Computed values

## single Mo interstitial in amorphous SiO₂ containing one OH group for every six Si atoms, charge state +2, EF at midgap, averaged over the lowest-energy site of each cell
r²SCAN+rVV10 on r²SCAN geometries results
remark: not checked against measurements; the glass is a bond-switching model; the glass settled further in some cells
solution energy with respect to elemental bulk Mo: 4.05 eV
E_sol (ref. free Mo atom): -1.94 eV

## wurtzite AlN (P63mc), interstitial N, charge +1, Cs symmetry
r²SCAN results
N–N bond length at the defect: 1.274 angstrom
total spin moment m_spin: 2 μB

## V_O defect in amorphous In-Ga-Zn oxide, In/Ga/Zn = 2/1/2, average over 4 sites, each O site surrounded by 2 In + 1 Zn
HSE06 results
remark: a learned potential made the glass; not checked against measurements
lowest vacancy hopping barrier for a single hop in the +2 charge state: 0.53 eV

## one Au atom on free-standing monolayer 1H-WSe2 with two Se vacancies, one in each face and as close as they can be, at the transition state for passing through
r²SCAN+rVV10 results
perpendicular distance from the mid-plane of the sheet: 1.25 angstrom
net Bader charge of Au: -0.54 e
Hirshfeld atomic spin moment, Au: 0.03 μB
total magnetization: 1 μB
shortest Au-W distance: 2.57 angstrom
structural deformation energy of the sheet: 4.04 eV

## Hf–NH₂ bond cleavage in adsorbed Hf(NH₂), giving Hf* + NH₂*, on Hf/N-terminated HfN(100)
RPBE//rev-vdW-DF2 results
remark: the program warned about an electronic state
intrinsic activation energy of the surface step, from the adsorbed reactant: 1.18 eV

## amorphous InGaZnO_x (In/Ga/Zn molar ratio 3/1/1), O atom (neighbours In at 2.13 Å (which has 6 O), Ga at 2.13 Å (5 O), In at 2.16 Å (6 O), In at 2.17 Å (6 O)), defect-free, melt-quenched sample 1, broadened by 1 eV, energy scale aligned to the experimental peak of ZnO
r²SCAN with half a core hole results
remark: not checked against measurements; a learned potential made the glass
X-ray absorption cross-section σ at O K-edge peak 1 of 3: 0.96 Mb
σ_abs at O K-edge peak 2 of 3: 0.99 Mb
O K-edge absorption cross section at the 3rd of 3 peaks: 0.90 Mb

## gaseous AlCl2(OMe)⁻, doublet, anion of: dichloro(methoxo)aluminium
ωB97X-D3(BJ) results
distance from the aluminum centre to a ligand chlorine atom: 2.214 angstrom
d(Al–O): 1.746 angstrom
Cl-Al-Cl bond angle: 106 degrees
Cl-Al-O bond angle: 108 degrees

## CrB-type tantalum monoboride
RPBE results
remark: not checked against measurements
ballistic conductance per unit area across the (001) plane: 0.557 ×10¹⁵ S/m²
ballistic conductance per unit area across the (100) plane: 0.443 ×10¹⁵ S/m²
ballistic conductance per unit area across the (010) plane: 0.551 ×10¹⁵ S/m²
ballistic conductance per unit area across the (110) plane: 0.460 ×10¹⁵ S/m²
ballistic conductance per unit area across the (101) plane: 0.485 ×10¹⁵ S/m²
ballistic conductance per unit area across the (011) plane: 0.558 ×10¹⁵ S/m²

## Ir(111) with 3.9 F/nm² on the terrace, etch step *IrF4 + *F → IrF5(g) (the Ir is an adatom, and takes F from the terrace), periodic surface cell, 1.02 nm² in area
r²SCAN+rVV10 results
remark: not checked against measurements
surface reaction energy before product desorption: 0.27 eV
reaction energy to the adsorbed product in its lowest form found: 0.17 eV

## fluorinated α-Al2O3(0001), with 15.3 F per nm², ligand transfer F* + HCOOH → HCOO* + HF, which hands HCOO to a top Al atom (originally bonded to 3 O and 3 F), 1.37 nm² cell
HSE06-D3(BJ)//r²SCAN+rVV10 results
remark: not checked against measurements
pre-reaction adsorption energy, negative for a bound state: -0.26 eV

## the gas-phase reaction MoEt6 → MoEt5 + Et
a collision-limit estimate on PBE0-D3(BJ) results
remark: not checked against measurements; at the collision or kT/h limit
log10 of the upper-bound first-order rate constant (s⁻¹) in the high-pressure limit at 200 °C: 13.0
log10 of the upper-bound first-order rate constant (s⁻¹) in the high-pressure limit at 300 °C: 13.1

## the gas-phase reaction AlMe2(OtBu) → AlMe(OtBu) + Me
ωB97M-V//PBE0-D3(BJ) results
remark: not checked against measurements
BDE at 298 K: 357.2 kJ mol⁻¹
Gibbs free energy of reaction at 298 K and 1 bar: 311 kJ mol⁻¹
Gibbs free energy of reaction at 500 K and 1 bar: 279 kJ mol⁻¹
Gibbs free energy of reaction at 700 K and 1 bar: 247 kJ mol⁻¹

## PtSi (Pnma), Pt on Si's site
RPBE + defect scattering theory results
remark: not checked against measurements; the crystal distorts easily, so it may depend on the cell
Δρ0,avg/c in the dilute limit: 19.0 μΩ cm per at.%

## β-Si3N4 (P63/m), Sb on Si's site, charge +1, no free-carrier scattering, 1e20 defects/cm³, 300 K, relaxation-time approximation
PBEsol (partly with r²SCAN force constants) + T-matrix and Boltzmann transport results
remark: the same calculation in r2SCAN missed its lab check on dopants that give free carriers; the defect's scattering is probably a little low; may not be converged in the phonon mesh; this method makes the pure crystal's conductivity far too high
upper cutoff frequency for 50% of the cumulative phonon thermal conductivity: 3.4 THz
phonon mean-free-path threshold below which 50% of heat conduction occurs: 62 nm

## acid-mediated hydrolysis of the silicon–fluorine bond by aqueous H₃O⁺ on a halogen-etched silicon surface modeled as a SiH(SiH₃)₂–F cluster, associative attack at 1 molar etchant, with 3 more water molecules included explicitly
r²SCAN-D4/SMD//B3LYP-D4 results
remark: this method missed its lab check; probably too high, as the hydronium must stay beside the bond
reactant-complex free energy at 25 °C, referenced to the free reactants: 32.9 kJ mol⁻¹
Gibbs energy of the addition intermediate at 25 °C measured from the isolated reactants: 62.2 kJ mol⁻¹
ΔG_TS2 (Si-F breaking + 2 H transfers, T = 25 °C, relative to the free reactants): 84.8 kJ mol⁻¹
relative free energy of the product complex (PC) at 25 °C, with the sum of the isolated reactants set to zero: 56.8 kJ mol⁻¹

## amorphous InGaZnO_x (In/Ga/Zn molar ratio 2/1/1), O atom (neighbours Ga at 1.84 Å (which has 4 O), In at 2.11 Å (4 O), In at 2.18 Å (5 O); 3.23 Å from the defect) at an O vacancy (charge +1; the missing O was bonded to 4 In; nearest metals In at 1.9 Å, In at 2.3 Å, In at 2.5 Å, In at 2.7 Å and In at 3.6 Å)
LAK on r²SCAN geometries results
remark: not checked against measurements; a learned potential made the glass; this form is never the stable one in HSE06
one-third of the trace of the ¹⁷O hyperfine tensor: -50.3 MHz
smallest-magnitude principal value of the ¹⁷O hyperfine tensor: -41.1 MHz
principal value of A(¹⁷O) with the second-largest magnitude: -41.2 MHz
largest-magnitude principal value of the ¹⁷O hyperfine tensor: -68.4 MHz

## otherwise hydrogen-covered silicon (110) surface, reaction SiHCl3(g) → SiCl3* + H* (dissociative adsorption) at two bonded surface atoms (bare Si and bare Si), slab model with a 1.25 nm² lateral cell
RPBE//r²SCAN+rVV10 results
remark: r2SCAN+rVV10 missed its lab check on barriers
Ea from the adsorbed state: 0.68 eV
energy of the transition state above the separated reactants: 0.97 eV
reverse barrier: 2.27 eV
overall reaction barrier, maximum energy rise from any state to a subsequent state: 0.97 eV

## pair of neutral Ta and Au atoms in vacuum, lowest state found, repulsive part of V(R), classical collision of moving Au with stationary Ta, lab-frame projectile energy
scalar-relativistic r²SCAN results
remark: not checked against measurements
Sn(E = 209 eV): 564 eV Å²
Sn(E = 627 eV): 1140 eV Å²
Sn(E = 2089 eV): 2290 eV Å²
Sn(E = 6266 eV): 4060 eV Å²

## Mg and W co-doped wurtzite AlN (25% and 8.33% of cation sites, respectively), σ = 0, single SQS configuration, Al₃₂Mg₁₂W₄N₄₈
r²SCAN+rVV10 results
remark: not checked against measurements
a-axis lattice parameter: 3.205 angstrom
c: 5.040 angstrom

## Ag_Mo in free-standing monolayer 2H-MoS₂
r²SCAN+rVV10 with spin–orbit coupling results
remark: such values missed their lab check
(−/2−) defect level above the top of the valence band: 2.23 eV
(−/2−) defect level below the bottom of the conduction band: -0.50 eV
(-1/-2) charge transition level relative to the vacuum level: -3.89 eV

## bare tungsten(110), HfCl4 adsorbed on a full inhibitor layer of acetylacetone (enol) (bound by Hacac → C5H7O2* + ½ H2; 2.7 per nm²), less one molecule per cell,, lateral cell area 1.48 nm², under 10 Pa of gas
transition-state theory on r²SCAN+rVV10 results
remark: not checked against measurements; with estimated vibrations
base-10 logarithm of the equilibrium fractional coverage of the intact adsorbate at 250 °C, without reactions: 0.0

## gas-phase dissociative ionization e⁻ + SeMe(iPr) → SeMe + iPr⁺ + 2 e⁻
r²SCAN-D4//ωB97X-D3(BJ) results
remark: not checked against measurements
reaction threshold energy from thermochemistry at 0 K: 9.71 eV

## wurtzite Al₀.₇₅Sc₀.₂₅N:Zr with 6.25% cation-site substitution and 2.08% of cation sites vacant for charge compensation, (0001)-oriented film at -3% biaxial strain, single Al₃₂Sc₁₂Zr₃N₄₈ special quasirandom structure
r²SCAN results
remark: the same calculation in r2SCAN+rVV10 missed its lab check
kt2 (electromechanical coupling): 8.8 %

## Si-O bond-breaking step in the wet etch of Si(OH)₃-OTi(OH)₃ (cluster model of Ti silicate) by aqueous F⁻, associative attack at 1 molar etchant, with 3 more water molecules included explicitly
LC-ωPBE-D3(BJ)/SMD//B3LYP-D4 results
remark: this method missed its lab check; the metal has fewer neighbors than in many solids, so may react far more easily than its film; the metal may hold too few waters; forms with a further bridge, which can be much lower, were left out
Gibbs free energy of activation ΔG‡ at 25 °C for the greatest climb from the reactants or any previously reached minimum: 49.2 kJ mol⁻¹
log10 of the reaction rate per bond in 1/s from the Eyring equation at 25 °C with 1 M etchant: 4.2